Computed values

Compound	Space group	System	Method	Remark	Result
Ag2 Cu1 In4	C2/m, No. 12	at 2 GPa	PET-OMat-S (machine-learned potential)	-	volume per atom 21 Å³/atom
Bi5 Ca2 In1	I4/mmm, No. 139	-	HSE	-	heat of formation -0.4 eV per atom
carbon diselenide	Pa-3, No. 205	at 1.5 GPa	LDA	-	volume per atom 23 Å³/atom
Pr2Ru2Al2C	C2/m	-	r²SCAN	-	magnetic moment 0.6 μB per atom
ordered Zn0.5Hg0.5S0.5Se0.5	P3m1, No. 156	-4.5% biaxial strain in the (10-10) plane, other dimensions held	M11	-	calculated smallest valence-to-conduction band gap at the same k-point 5.838 eV
Au1 La1 Te4 Zn2	P2/m, No. 10	at 3 GPa	GGA-PBEsol	doubtful: the cell's symmetry or starting geometry may have kept it from a lower structure	electronic DOS in a window of about ±0.2 eV centered on the Fermi energy 0.285 states/eV per atom
ordered VS0.5Se1.5	Pmn21, No. 31	-	rev-vdW-DF2	doubtful: the average over energy may be far from the value at the Fermi level itself, and can even change the other way	electronic DOS in a window of about ±0.4 eV centered on the Fermi energy 0.632 states/eV per atom
Al2 Ta1 Zn1	I4/mmm, No. 139	-	GGA-PBEsol	-	stiffness matrix element C13 67.60 GPa; stiffness matrix element C33 276.0 GPa; stiffness matrix element C44 101.7 GPa; Hill-averaged Poisson ratio 0.234; longitudinal sound velocity v_l (polycrystalline) 5.691 km s⁻¹; shear sound speed (polycrystalline) 3.354 km s⁻¹